First-principles data

- Ag8MnAl7Te16 (I-4, tetragonal): HSEsol calculated Eg 0.00 eV